Calculated properties

a-Si–Sc–O–N (28 at.% Si, 9.8 at.% Sc, 45.4 at.% O and 16.8 at.% N) | HSE06 (remark: a learned potential made the glass) | computed band gap (tail states included) 4.402 eV
a-Ta–Nb–O (15.7 at.% Ta, 12.9 at.% Nb and 71.4 at.% O) | r²SCAN+rVV10 (remark: a learned potential made the glass; the cells have voids) | harmonic heat capacity at 100 K 0.154 J/g·K | harmonic heat capacity at 150 K 0.226 J/g·K | harmonic heat capacity at 200 K 0.282 J/g·K | harmonic heat capacity at 250 K 0.324 J/g·K | harmonic heat capacity at 300 K 0.356 J/g·K | harmonic heat capacity at 400 K 0.398 J/g·K
a-Ti–Pb–O (29.8 at.% Ti, 5.3 at.% Pb and 64.9 at.% O) | r²SCAN+rVV10 (remark: a learned potential made the glass) | κ$_{min}$ (Cahill-Pohl, 300 K) 1.0 W m⁻¹ K⁻¹ | high-temperature k$_{min}$ from the Cahill model 1.2 W m⁻¹ K⁻¹ | longitudinal acoustic velocity 5.42 km s⁻¹ | shear-wave velocity V$_S$ 2.78 km s⁻¹
amorphous InGaZnO4, interstitial C, mean over sites | HSE06 (remark: this method missed its lab check; a learned potential made the glass; only 3 of 6 sites gave a value; often inside a band) | vertical CTL (+2 → +3) vs. VBM -0.55 eV | E$_C$ − E$_t$, vertical transition +2 → +3 3.15 eV
a-Ti–Pb–Nb–O (22.5 at.% Ti, 6.6 at.% Pb, 5.5 at.% Nb and 65.4 at.% O) | r²SCAN+rVV10 (remark: a learned potential made the glass) | harmonic heat capacity at 500 K 0.556 J/g·K | harmonic heat capacity at 600 K 0.575 J/g·K
amorphous Al70Mg24La6 oxide | r²SCAN+rVV10 (remark: a learned potential made the glass; this method failed its lab check; its conductivities tend to be low) | k$_{AF}$ (T = 100 K) 0.520 W m⁻¹ K⁻¹ | k$_{AF}$ (T = 150 K) 0.820 W m⁻¹ K⁻¹ | k$_{AF}$ (T = 200 K) 1.05 W m⁻¹ K⁻¹ | k$_{AF}$ (T = 250 K) 1.21 W m⁻¹ K⁻¹ | k$_{AF}$ (T = 400 K) 1.49 W m⁻¹ K⁻¹ | k$_{AF}$ (T = 500 K) 1.57 W m⁻¹ K⁻¹
a-La–Si–Zr–O (14.7 at.% La, 14.3 at.% Si, 6.8 at.% Zr and 64.2 at.% O) | r²SCAN+rVV10 (remark: a learned potential made the glass; this method failed its lab check; its conductivities tend to be low) | k$_{AF}$ (T = 300 K) 0.657 W m⁻¹ K⁻¹ | thermal diffusivity coefficient at 300 K 0.311 mm²/s
amorphous Al29Hf27Sr27Si17 oxynitride with 19% N | r²SCAN+rVV10 (remark: a learned potential made the glass) | mass per unit volume 5.280 g/cm^3 | Young's modulus 101.502 GPa | mean coordination of the cations 5.266 | average nearest-neighbor bond length 2.151 Å | formation energy -2.965 eV atom⁻¹
a-La–Ga–Ti–Te–O (20.1 at.% La, 3.7 at.% Ga, 1.9 at.% Ti, 11.6 at.% Te and 62.7 at.% O) | r²SCAN with HSE06's shift (remark: a learned potential made the glass) | computed optical band gap (Tauc) 3.746 eV | refractive index at 633 nm 2.060
amorphous As30S70 | r²SCAN+rVV10 (remark: a learned potential made the glass) | mass per unit volume 2.779 g/cm^3 | Young's modulus 12.072 GPa | average coordination number 2.290 | average nearest-neighbor bond length 2.232 Å | formation energy -0.024 eV atom⁻¹
a-Sc$_2$O$_3$, hydrogen substituting for oxygen | HSE06 (remark: this method missed its lab check; a learned potential made the glass) | standard deviation over sites of the vertical charge transition level above the VBM, charge 0 to +1 0.16 eV | standard deviation over sites of the vertical charge transition level above the VBM, charge -1 to 0 0.20 eV
a-Ti–Hf–W–Ta–O (14.1 at.% Ti, 9.7 at.% Hf, 4.7 at.% W, 2.8 at.% Ta and 68.7 at.% O) | r²SCAN+rVV10 (remark: a learned potential made the glass) | κ$_{min}$ (Cahill-Pohl, 300 K) 0.91 W m⁻¹ K⁻¹ | high-temperature k$_{min}$ from the Cahill model 1.0 W m⁻¹ K⁻¹ | longitudinal acoustic velocity 4.65 km s⁻¹ | shear-wave velocity V$_S$ 2.53 km s⁻¹
amorphous Si70Na30 oxide | r²SCAN+rVV10 (remark: a learned potential made the glass; this method failed its lab check; its conductivities tend to be low) | k$_{AF}$ (T = 100 K) 0.437 W m⁻¹ K⁻¹ | k$_{AF}$ (T = 150 K) 0.590 W m⁻¹ K⁻¹ | k$_{AF}$ (T = 200 K) 0.694 W m⁻¹ K⁻¹ | k$_{AF}$ (T = 250 K) 0.768 W m⁻¹ K⁻¹ | k$_{AF}$ (T = 400 K) 0.899 W m⁻¹ K⁻¹ | k$_{AF}$ (T = 500 K) 0.948 W m⁻¹ K⁻¹
amorphous Sb21Ge16Se40S23 | r²SCAN+rVV10 (remark: a learned potential made the glass; this method failed its lab check; its conductivities tend to be low) | k$_{AF}$ (T = 600 K) 0.156 W m⁻¹ K⁻¹
a-ZrO$_2$, selenium substituting for oxygen, mean value for the sites sampled | HSE06 (remark: this method failed its lab check; a learned potential made the glass) | (+2/+1) charge transition level above the VBM 2.82 eV | (+2/+1) charge transition level below the CBM 2.39 eV | (+1/0) charge transition level above the VBM 1.97 eV | (+1/0) charge transition level below the CBM 3.24 eV | (+2/0) charge transition level above the VBM 2.40 eV | (+2/0) charge transition level below the CBM 2.81 eV
amorphous Si70Zn24Al6 oxide | r²SCAN+rVV10 (remark: a learned potential made the glass; this method failed its lab check; its conductivities tend to be low) | k$_{AF}$ (T = 100 K) 0.418 W m⁻¹ K⁻¹ | k$_{AF}$ (T = 150 K) 0.563 W m⁻¹ K⁻¹ | k$_{AF}$ (T = 200 K) 0.663 W m⁻¹ K⁻¹ | k$_{AF}$ (T = 250 K) 0.735 W m⁻¹ K⁻¹ | k$_{AF}$ (T = 400 K) 0.863 W m⁻¹ K⁻¹ | k$_{AF}$ (T = 500 K) 0.909 W m⁻¹ K⁻¹